crystal  space group  method  ΔH$_{mix}$ relative to InSb (F-43m) and GaSb (F-43m) [meV/atom]
CuAu-ordered GaInSb$_{2}$  #115  PBE  15.19